Relaxed structures from a DFT study of the aqueous cleavage of the Ga-As bond of Ga(OH)2(H2O)-AsH2 (a cluster model of GaAs) by H2SO4; 3 further explicit waters, its parts already together

They can include metastable forms and fragments. Learned potentials proposed many of the starting structures.

An intermediate (1 As, 1 Ga, 14 H, 10 O and 1 S atoms, singlet), relaxed in B3LYP-D4 in a continuum of water:
27
pbc="F F F"
O 0.443 0.872 2.008
Ga -0.123 -0.015 0.434
O 1.775 -0.502 -0.163
O -0.808 -0.944 -1.244
As -0.295 -2.248 1.749
O 2.403 -0.404 -2.678
S 1.476 0.409 -3.527
O 1.297 1.747 -2.877
O 0.142 -0.275 -3.551
O 2.007 0.556 -4.884
O -0.133 1.671 -0.711
O -1.838 1.061 3.362
O -2.122 0.378 0.82
H -0.901 1.113 3.021
H 2.447 0.007 0.319
H -0.738 -1.912 -1.2
H 0.029 2.481 -0.203
H -0.746 -3.492 1.034
H -1.226 -2.257 2.929
H -2.235 0.619 1.786
H 0.939 1.683 1.823
H 2.024 -0.46 -1.148
H 0.449 1.72 -1.544
H -2.092 1.973 3.573
H 0.974 -2.739 2.389
H -2.713 -0.371 0.641
H -0.436 -0.672 -2.156

An intermediate (1 As, 1 Ga, 14 H, 10 O and 1 S atoms, singlet), relaxed in B3LYP-D4 in a continuum of water:
27
pbc="F F F"
O -1.083 -0.728 0.478
Ga -0.903 1.187 0.12
O -0.578 1.433 2.247
O -0.813 0.819 -1.951
As -2.702 2.801 0.011
O 0.969 1.623 -0.043
S 2.254 1.008 0.541
O 3.302 2.009 0.398
O 1.979 0.689 1.968
O 2.544 -0.23 -0.203
O -0.852 -2.399 -1.535
O 1.2 -0.84 -2.447
O 0.524 -1.64 2.354
H -1.017 -1.363 -0.304
H -1.126 0.857 2.804
H -0.066 0.22 -2.238
H 1.202 -0.929 2.289
H -3.413 2.194 1.217
H -3.497 1.96 -0.984
H -0.511 -1.112 1.215
H -0.047 -2.033 -1.969
H 0.363 1.177 2.418
H -0.606 -3.287 -1.234
H 1.749 -0.787 -3.243
H 1.784 -0.618 -1.677
H -1.63 0.442 -2.314
H 0.975 -2.453 2.08

The products' complex (1 As, 1 Ga, 14 H, 10 O and 1 S atoms, singlet), relaxed in B3LYP-D4 in a continuum of water:
27
pbc="F F F"
O -1.807 0.098 1.47
Ga 0.175 0.564 1.011
O 0.36 1.798 2.393
O 2.111 0.899 0.444
As 2.253 1.076 -2.916
O 0.146 -0.68 -0.516
S -1.036 -1.06 -1.415
O -1.57 0.19 -1.995
O -0.55 -1.99 -2.422
O -2.056 -1.686 -0.524
O 0.743 -1.06 2.1
O -0.489 1.988 -0.348
O -0.727 -3.147 1.449
H -2.15 -0.586 0.836
H -0.343 1.697 3.05
H 2.238 0.972 -0.534
H 2.492 1.706 0.829
H 1.021 1.673 -3.577
H 2.184 -0.226 -3.699
H 3.234 1.738 -3.871
H -1.093 2.641 0.041
H 0.706 -0.901 3.057
H 0.192 -1.886 1.918
H -1.292 -2.756 0.742
H -0.99 1.517 -1.069
H -2.408 0.859 1.408
H -1.345 -3.435 2.139

The reactants' complex (1 As, 1 Ga, 14 H, 10 O and 1 S atoms, singlet), relaxed in B3LYP-D4 in a continuum of water:
27
pbc="F F F"
O -0.752 0.348 -1.058
Ga -1.531 -0.159 0.673
O -1.483 -2.167 0.066
O 0.079 -0.644 1.717
As -3.818 -0.155 1.448
O 1.101 -1.211 -1.993
S 1.786 -2.09 -0.999
O 3.026 -2.635 -1.548
O 2.084 -1.258 0.227
O 0.848 -3.173 -0.587
O -1.081 1.835 1.374
O 0.648 2.539 -0.541
O 2.966 1.316 -0.023
H -0.27 1.224 -1.019
H -2.118 -2.357 -0.644
H 0.896 -0.904 1.153
H -0.432 2.304 0.786
H -4.081 1.24 0.888
H -4.31 -0.847 0.18
H 2.701 0.363 0.017
H -0.076 -0.305 -1.448
H -0.61 -2.599 -0.201
H -1.879 2.389 1.399
H 1.564 2.17 -0.395
H 0.737 3.346 -1.069
H 3.641 1.364 -0.717
H 0.364 0.068 2.314

A reactant or product on its own (1 Ga, 5 H, 7 O and 1 S atoms, singlet), relaxed in B3LYP-D4 in a continuum of water:
14
pbc="F F F"
O 1.713 2.383 -1.635
S 1.289 1.08 -1.205
O 1.204 0.05 -2.213
O 2.304 0.623 -0.096
O -0.046 1.191 -0.468
Ga -0.773 -0.167 0.678
O 0.785 -1.041 1.107
O -2.114 0.413 1.726
O -1.675 -1.387 -0.557
H 1.871 -0.121 0.473
H 0.892 -1.238 2.051
H -1.81 1.068 2.374
H -2.506 -1.078 -0.963
H -1.134 -1.775 -1.271
